DFT results

When Cs2UI2Br4 (I4/mmm) is calculated with r2SCAN+U, the conduction-band density-of-states effective mass is 18 m0, the conduction-band effective DOS at 300 K is 1.9e+21 per cm³, the energy of the next same-spin conduction band above the lowest conduction band is 0.30 eV, the energy distance to the bottom of the conduction band of opposite spin is 1.00 eV, the hole effective mass mp* is 11 m0 and the valence band DOS mass is 8.7 m0.
When orthorhombic CuLaSrSe3 (No. 63) is calculated with r2SCAN+rVV10, the conduction-band density-of-states effective mass is 0.82 m0, the conduction-band effective DOS at 300 K is 1.9e+19 per cm³, the energy of the next conduction band above the lowest one is 0.36 eV, the hole effective mass mp* is 1.5 m0, the valence band DOS mass is 2.3 m0 and the effective valence band density of states (300 K) is 8.8e+19 per cm³.
We ran r²SCAN on orthorhombic NaZnSiO4H (No. 19) and found that its conduction-band density-of-states effective mass is 0.45 m0, its conduction-band effective DOS at 300 K is 7.7e+18 per cm³, its energy of the next conduction band above the lowest one is 1.88 eV, its hole effective mass mp* is 3.2 m0, its valence band DOS mass is 4.1 m0 and its effective valence band density of states (300 K) is 2.1e+20 per cm³.
We ran r2SCAN+U on CaFeV(P2O7)2 (P1) and found that its conduction-band density-of-states effective mass is 15 m0, its conduction-band effective DOS at 300 K is 1.5e+21 per cm³, its energy of the next same-spin conduction band above the lowest conduction band is 0.01 eV, its energy distance to the bottom of the conduction band of opposite spin is 0.81 eV, its valence band DOS mass is 21 m0 and its effective valence band density of states (300 K) is 2.5e+21 per cm³.
We ran r2SCAN+U on monoclinic FeCuAsO6 (No. 15) and found that its conduction-band density-of-states effective mass is 2.4 m0, its conduction-band effective DOS at 300 K is 9.5e+19 per cm³, its energy of the next same-spin conduction band above the lowest conduction band is 0.14 eV, its hole effective mass mp* is 2.4 m0, its valence band DOS mass is 2.6 m0 and its effective valence band density of states (300 K) is 1e+20 per cm³.
We ran r2SCAN+rVV10 on Hg2Cd2ZnSe5 (I-4m2) and found that its conduction-band density-of-states effective mass is 0.044 m0, its conduction-band effective DOS at 300 K is 2.3e+17 per cm³, its energy of the next conduction band above the lowest one is 2.10 eV, its hole effective mass mp* is 0.65 m0, its valence band DOS mass is 1.4 m0 and its effective valence band density of states (300 K) is 3.9e+19 per cm³.
We ran r2SCAN+U on tetragonal RhCoLiF6 (No. 102) and found that its conduction-band density-of-states effective mass is 4.8 m0, its conduction-band effective DOS at 300 K is 2.6e+20 per cm³, its energy of the next same-spin conduction band above the lowest conduction band is 0.00 eV, its valence band DOS mass is 28 m0, its effective valence band density of states (300 K) is 3.7e+21 per cm³ and its separation of the two highest valence bands in the VBM spin channel is 0.00 eV.
When Na4CdP2 (R-3m) is calculated with r2SCAN+rVV10, the conduction-band density-of-states effective mass is 0.23 m0, the conduction-band effective DOS at 300 K is 2.8e+18 per cm³, the energy of the next conduction band above the lowest one is 2.30 eV, the hole effective mass mp* is 1.4 m0, the valence band DOS mass is 3.5 m0 and the effective valence band density of states (300 K) is 1.7e+20 per cm³.
When monoclinic C8H16N2O6S (No. 15) is calculated with r2SCAN+rVV10, the conduction-band density-of-states effective mass is 15 m0, the conduction-band effective DOS at 300 K is 1.5e+21 per cm³, the energy of the next conduction band above the lowest one is 0.00 eV, the hole effective mass mp* is 8.5 m0, the valence band DOS mass is 7.6 m0 and the effective valence band density of states (300 K) is 5.3e+20 per cm³.
We ran r²SCAN on rhombohedral RaMgC2O6 (No. 166) and found that its conduction-band density-of-states effective mass is 1.3 m0, its conduction-band effective DOS at 300 K is 3.7e+19 per cm³, its energy of the next conduction band above the lowest one is 0.01 eV, its hole effective mass mp* is 2.0 m0, its valence band DOS mass is 2.5 m0 and its effective valence band density of states (300 K) is 9.9e+19 per cm³.
When hexagonal Zr2I3Cl3 (No. 189) is calculated with r2SCAN+rVV10, the conduction-band density-of-states effective mass is 6.1 m0, the conduction-band effective DOS at 300 K is 3.8e+20 per cm³, the energy of the next conduction band above the lowest one is 0.09 eV, the hole effective mass mp* is 0.31 m0, the valence band DOS mass is 4.2 m0 and the effective valence band density of states (300 K) is 2.2e+20 per cm³.
We ran r²SCAN on orthorhombic Ta2Mg3O8 (No. 64) and found that its conduction-band density-of-states effective mass is 0.51 m0, its conduction-band effective DOS at 300 K is 9.1e+18 per cm³, its energy of the next conduction band above the lowest one is 0.37 eV, its hole effective mass mp* is 6.2 m0, its valence band DOS mass is 9.0 m0 and its effective valence band density of states (300 K) is 6.7e+20 per cm³.
We ran r²SCAN on Sr3B6O11F2 (P21) and found that its conduction-band density-of-states effective mass is 0.62 m0, its conduction-band effective DOS at 300 K is 1.2e+19 per cm³, its energy of the next conduction band above the lowest one is 0.91 eV, its hole effective mass mp* is 35 m0, its valence band DOS mass is 15 m0 and its effective valence band density of states (300 K) is 1.4e+21 per cm³.
We ran r²SCAN on Li8CeS6 (R-3) and found that its conduction-band density-of-states effective mass is 42 m0, its conduction-band effective DOS at 300 K is 6.9e+21 per cm³, its energy of the next conduction band above the lowest one is 0.13 eV, its hole effective mass mp* is 3.2 m0, its valence band DOS mass is 8.0 m0 and its effective valence band density of states (300 K) is 5.7e+20 per cm³.
We ran r²SCAN on monoclinic ThCu2Li2Se4 (No. 12) and found that its conduction-band density-of-states effective mass is 1.6 m0, its conduction-band effective DOS at 300 K is 4.9e+19 per cm³, its energy of the next conduction band above the lowest one is 0.96 eV, its hole effective mass mp* is 1.1 m0, its valence band DOS mass is 3.1 m0 and its effective valence band density of states (300 K) is 1.3e+20 per cm³.
We ran r2SCAN+U on monoclinic V2Fe2O7 (No. 12) and found that its conduction-band density-of-states effective mass is 6.8 m0, its conduction-band effective DOS at 300 K is 4.4e+20 per cm³, its energy of the next same-spin conduction band above the lowest conduction band is 0.01 eV, its hole effective mass mp* is 7.6 m0, its valence band DOS mass is 7.5 m0 and its effective valence band density of states (300 K) is 5.2e+20 per cm³.
We ran r2SCAN+rVV10 on PbCl4 (C2/c) and found that its conduction-band density-of-states effective mass is 0.92 m0, its conduction-band effective DOS at 300 K is 2.2e+19 per cm³, its energy of the next conduction band above the lowest one is 0.37 eV, its hole effective mass mp* is 3.1 m0, its valence band DOS mass is 7.0 m0 and its effective valence band density of states (300 K) is 4.7e+20 per cm³.
When C8H12ClCu (P-1) is calculated with r2SCAN+rVV10, the conduction-band density-of-states effective mass is 4.6 m0, the conduction-band effective DOS at 300 K is 2.5e+20 per cm³, the energy of the next conduction band above the lowest one is 0.23 eV, the hole effective mass mp* is 29 m0, the valence band DOS mass is 12 m0 and the effective valence band density of states (300 K) is 1.1e+21 per cm³.
We ran r2SCAN+rVV10 on tetragonal Rb7O2Br3 (No. 139) and found that its conduction-band density-of-states effective mass is 0.39 m0, its conduction-band effective DOS at 300 K is 6.2e+18 per cm³, its energy of the next conduction band above the lowest one is 0.85 eV, its hole effective mass mp* is 1.5 m0, its valence band DOS mass is 5.1 m0 and its effective valence band density of states (300 K) is 2.9e+20 per cm³.
When Mg2CrO2(BO3) (Pbam) is calculated with r2SCAN+U, the conduction-band density-of-states effective mass is 5.1 m0, the conduction-band effective DOS at 300 K is 2.9e+20 per cm³, the energy of the next same-spin conduction band above the lowest conduction band is 0.00 eV, the hole effective mass mp* is 5.3 m0, the valence band DOS mass is 15 m0 and the effective valence band density of states (300 K) is 1.5e+21 per cm³.
We ran r²SCAN on Sr2GeO4 (Pnma) and found that its conduction-band density-of-states effective mass is 0.41 m0, its conduction-band effective DOS at 300 K is 6.7e+18 per cm³, its energy of the next conduction band above the lowest one is 1.16 eV, its hole effective mass mp* is 4.1 m0, its valence band DOS mass is 7.9 m0 and its effective valence band density of states (300 K) is 5.6e+20 per cm³.
We ran r2SCAN+U on monoclinic U3Tl2SbO12 (No. 12) and found that its conduction-band density-of-states effective mass is 15 m0, its conduction-band effective DOS at 300 K is 1.5e+21 per cm³, its energy of the next same-spin conduction band above the lowest conduction band is 0.00 eV, its energy distance to the bottom of the conduction band of opposite spin is 0.01 eV, its valence band DOS mass is 19 m0 and its effective valence band density of states (300 K) is 2e+21 per cm³.
When monoclinic C2H4CdCl2N4 (No. 14) is calculated with r2SCAN+rVV10, the conduction-band density-of-states effective mass is 5.3 m0, the conduction-band effective DOS at 300 K is 3e+20 per cm³, the energy of the next conduction band above the lowest one is 0.00 eV, the hole effective mass mp* is 8.9 m0, the valence band DOS mass is 12 m0 and the effective valence band density of states (300 K) is 1e+21 per cm³.
When monoclinic HoLaTl2S4 (No. 10) is calculated with r2SCAN+rVV10, the conduction-band density-of-states effective mass is 1.7 m0, the conduction-band effective DOS at 300 K is 5.3e+19 per cm³, the energy of the next conduction band above the lowest one is 0.03 eV, the hole effective mass mp* is 0.41 m0, the valence band DOS mass is 0.44 m0 and the effective valence band density of states (300 K) is 7.2e+18 per cm³.